Simulation summary

Calculations on LaInGa in P3m1 with PET-MAD-S 1.6 (machine-learned potential) yield a formation energy per atom of -0.74 eV/atom.

Calculations on K2CdSnCl6 in R-3 with PET-OMAD-S (machine-learned potential) yield a formation energy per atom of -1.45 eV/atom.

Calculations on BaAgSnSb in Cmcm with DFT (PBEsol) yield a formation energy per atom of -0.58 eV/atom.

With vdW-DF3-opt1, we obtain for Li₃S₄Sb in No. 121 a formation energy per atom of -0.96 eV/atom.

Calculations on TaIr2Cu in I4/mmm with TM (remark: doubtful: it includes the strain energy of another functional's geometry) yield a formation energy per atom of -0.42 eV/atom.

Calculations on F₈MgO₂V₂ in No. 12 with r2SCAN+rVV10 yield a formation energy per atom of -3.14 eV/atom.

With rVV10, we obtain for B₂F₈Ta in No. 12 a formation energy per atom of -2.37 eV/atom.

With MACE-MPA-0 (machine-learned potential), we obtain for MgO₄Y₂ in No. 63 a formation energy per atom of -3.21 eV/atom.

Calculations on ordered Ga₀.₄Al₀.₆Bi in No. 119 with DFT (r2SCAN) yield a formation energy per atom of -0.01 eV/atom.

Calculations on O₄Sr₃Zn in No. 65 with MACE-MPA-0 (machine-learned potential) yield a formation energy per atom of -2.38 eV/atom.

Calculations on CaIMgSb in No. 166 with DFT (LDA) (remark: doubtful: it includes the strain energy of another functional's geometry) yield a formation energy per atom of -1.21 eV/atom.

Calculations on FeLaMnPb₂ in No. 119 with hybrid DFT (HSE06) (remark: not the ground state) yield a formation energy per atom of -0.20 eV/atom.